Computed values

crystal & method & remark & hole barrier from the film into the substrate [eV] & electron barrier from the substrate into the film [eV] \\
\hline
MgF2 (100)/RbSmO2 (10-14) interface & r2SCAN+rVV10 with HSE06 band edges & 4f levels left out & -4.97 & -0.227 \\